At the r²SCAN level, B<sub>2</sub>H<sub>8</sub>NaTl (space group #166) shows an electron effective mass in the ab plane of 0.86 m_0 and an effective mass of electrons along the crystallographic c axis of 0.56 m_0.